DFT results

The reaction Hf(NMe2)4 → HfC8H24N4(H)* (in which the surface's O-H bond parts, with what it took from the surface in brackets; Hf(NMe2)4 = tetrakis(dimethylamido)hafnium) at a full inhibitor layer of butyltrihydroxysilane (bound by Si(nBu)(OH)3 + OH* → SiC4H11O3* + H2O; 4.2 per nm²) on amorphous HfO₂ surface with an OH density of 6.7 nm⁻² (1.19 nm² slab cell, gas phase at 10 Pa) was studied in transition-state theory on rev-vdW-DF2//r²SCAN+rVV10 (remark: not checked against measurements; from a constrained structure, not a true saddle; one patch of a glass that a learned potential made; the product can fall back, so it assumes a further step that takes 1 s; the reference layer relaxed to a lower form; the top may be a constrained point on the way into the layer; with estimated vibrations), where its lg(r_net / s⁻¹) per site, competing pathways excluded, T = 150 °C equals -15.3, its lg(r_net / s⁻¹) per site, competing pathways excluded, T = 250 °C equals -15.7 and its lg(r_net / s⁻¹) per site, competing pathways excluded, T = 350 °C equals -16.5.

HfCl4 adsorbed on a full inhibitor layer of (dimethylamino)dimethyl(3,3,3-trifluoropropyl)silane (bound by SiMe2(C2H4CF3)(NMe2) → SiC7H15NF3* + ½ H2; 1.9 per nm²), less one molecule per cell, on bare Ru(0001) slab (1.57 nm² slab cell, gas phase at 10 Pa) was studied in transition-state theory on optB88-vdW//r²SCAN+rVV10 (remark: not checked against measurements; with estimated vibrations), where its lg θ_eq for molecular adsorption at 250 °C, with no reactions considered equals 0.0.

Within optB88-vdW//r²SCAN+rVV10, the reaction C4H7O* → C4H6O + H* at a full inhibitor layer of butanal (bound by butanal → C4H7O* + ½ H2; 5.4 per nm²) on bare Pt(111) slab (lateral cell area: 1.67 nm²) (remark: r2SCAN+rVV10 missed its lab check on layers' densities and losses; the reference surface relaxed to a lower form) is found to have an activation energy barrier of 1.14 eV and a reaction energy excluding product desorption of 0.47 eV.

Within transition-state theory on rev-vdW-DF2//r²SCAN+rVV10, the reaction [C7H5O2]* + Ru(tmm)(CO)3 → [C7H5O2]Ru(tmm)(CO)2* + CO (Ru(tmm)(CO)3 = tricarbonyl(trimethylenemethane)ruthenium) at a full inhibitor layer of benzoic acid (bound by PhCOOH + OH* → C7H5O2* + H2O; 3.4 per nm²), less one molecule per cell, on amorphous SiO2 with 4.1 OH per nm² (1.45 nm² cell, gas at 10 Pa) (remark: not checked against measurements; an unconfirmed saddle; one patch of a glass that a learned potential made; the slab has a lower form; with estimated vibrations) is found to have a lg(r_net / s⁻¹) per site, competing pathways excluded, T = 150 °C of -12.7, a lg(r_net / s⁻¹) per site, competing pathways excluded, T = 250 °C of -10.2 and a lg(r_net / s⁻¹) per site, competing pathways excluded, T = 350 °C of -8.5.

The reaction MoCp2H2 → MoH(C5H5)2* + H* (MoCp2H2 = bis(cyclopentadienyl)dihydridomolybdenum) at a full inhibitor layer of butanethiol (bound by BuSH → C4H9S* + ½ H2; 6.1 per nm²) on bare W(110) (1.48 nm² cell) was studied in optB88-vdW//r²SCAN+rVV10 (remark: not checked against measurements; from a constrained structure, not a true saddle; other bonds change too; the inhibitors move aside, over an unknown barrier), where its ΔE‡ relative to the separated reactants equals 7.43 eV, its activation barrier from the adsorbed state equals 7.93 eV and its E_TS(inhibited) − E_TS(uninhibited), each at its best site equals 11.69 eV.

H2O adsorbed on a full inhibitor layer of (dimethylamino)dimethyl(octyl)silane (bound by SiMe2(nOct)(NMe2) → SiC12H28N* + ½ H2; 1.3 per nm²) on bare Cu(111) (1.48 nm² cell) was studied in transition-state theory on rev-vdW-DF2//r²SCAN+rVV10 (remark: r2SCAN+rVV10 missed its lab check on layers' densities and losses), where its activation energy for molecular desorption from the Arrhenius equation at 250 °C equals 0.19 eV, its decadic logarithm of the molecular desorption rate constant in s⁻¹ at 150 °C equals 12.1, its decadic logarithm of the molecular desorption rate constant in s⁻¹ at 250 °C equals 12.5, its decadic logarithm of the molecular desorption rate constant in s⁻¹ at 350 °C equals 12.8 and its decadic logarithm of the molecular desorption rate constant in s⁻¹ at 450 °C equals 13.0.

Within transition-state theory on r²SCAN+rVV10, the reaction Ru(tmm)(CO)3 → Ru(tmm)(CO)2* + CO (Ru(tmm)(CO)3 = tricarbonyl(trimethylenemethane)ruthenium) at a full inhibitor layer of (dimethylamino)trimethylsilane (bound by SiMe3(NMe2) + H* → SiC3H9* + C2H7N; 2.3 per nm²) on rutile SnO₂(110) terminated by 4.7 terminal and 4.7 bridging OH groups per nm² (1.29 nm² slab cell, gas phase at 10 Pa) (remark: not checked against measurements; from a constrained structure, not a true saddle; sensitive to the slab's thickness; with estimated vibrations) is found to have a log10 of the pre-exponential factor for the reaction from the adsorbed state in s⁻¹ at 250 °C of 13.9 and a log10(k/s⁻¹) from the adsorbed state at 250 °C of -30.3.

Within optB88-vdW//r²SCAN+rVV10, MoO2Cl2 adsorbed on a full inhibitor layer of benzoic acid (bound by PhCOOH → C7H5O2* + ½ H2; 2.0 per nm²) on bare Mo(110) (1.54 nm² cell) (remark: not checked against measurements) is found to have an E_ads of the molecule (negative = bound) of -1.91 eV.